{"formula": "Hf2S5", "sg": "P21/m", "xc": "r2SCAN+rVV10", "mass density [g/cm³]": 5.74, "ΔE vs. competing phases [meV per atom]": 4, "cohesive energy per atom [eV per atom]": 5.67}
{"formula": "orthorhombic VCu2Zn", "sg": "#44", "xc": "DFT-r2SCAN", "heat of formation [eV per atom]": -0.06}
{"formula": "Na4CdNiO3", "sg": "P4/mmm", "xc": "DFT-r2SCAN", "magnetic moment per atom [μ_B/atom]": 0.00}
{"formula": "MnFeGe", "sg": "P-3m1", "case": "double counting: fixed, kelvin: 600", "xc": "r2SCAN+DMFT at 600 K with a fixed double counting", "spectral weight on magnetic ions normalised to the total at the poorer edge of the DMFT energy gap, assigned 0 if there is no gap or a broad band sets it [%]": 0.00}
{"formula": "triclinic BaSr2MoSe6", "sg": "#1", "xc": "DFT-r2SCAN", "theoretical VBM–CBM gap [eV]": 0.24}
{"formula": "rhombohedral Th3SiPON", "sg": "#160", "xc": "DFT-r2SCAN", "heat of formation [eV per atom]": -1.97}
{"formula": "monoclinic Hf3MoN6", "sg": "#14", "xc": "DFT-r2SCAN", "cell volume per atom [A^3/atom]": 10.6}
{"formula": "tetragonal Zr3Mo5N3", "sg": "#123", "xc": "DFT-r2SCAN", "cell volume per atom [A^3/atom]": 13.8}